First-principles data

According to DFT-r2SCAN, NbV2Ga2 (space group #12) has a minimum interatomic distance of 2.636 Å.
According to DFT-PBEsol, La3Co2Ge4 (space group #12) has a minimum interatomic distance of 2.329 Å.
At the DFT-r2SCAN level, Ru2CoNiGe4 (space group Cm) shows a minimum interatomic distance of 2.272 Å.
At the DFT-PBEsol level, Ga7Al3 (space group #12) shows a minimum interatomic distance of 2.804 Å.
According to DFT-HSE06, CaZnTeO5 (space group #15) has a minimum interatomic distance of 1.875 Å.
According to DFT-HSE06, In2Ga3P2Sb3 (space group #8) has a minimum interatomic distance of 2.380 Å.
According to DFT-HSE06, Hf2N2O (space group P21/m) has a minimum interatomic distance of 1.992 Å.
At the DFT-r2SCAN level, KAgInCl6 (space group #5) shows a minimum interatomic distance of 2.451 Å.
At the DFT-r2SCAN level, Pd3Ni2 (space group #15) shows a minimum interatomic distance of 2.575 Å.
According to DFT-HSE06, In2HfCl2Br4 (space group #12) has a minimum interatomic distance of 2.429 Å.
At the DFT-HSE06 level, Pb2HgS2I2 (space group #12) shows a minimum interatomic distance of 2.341 Å.
At the DFT-HSE06 level, Zn2SiF8 (space group #12) shows a minimum interatomic distance of 1.686 Å.